DFT results

With PBEsol+D3(BJ), we obtain for monoclinic Al4GaInP2Sb4 (Cm) (remark: doubtful: it includes the strain energy of another functional's geometry) an E_mix (ref. GaAl2PSb2 and InAl2PSb2, both Imm2) of 0.989 meV per atom.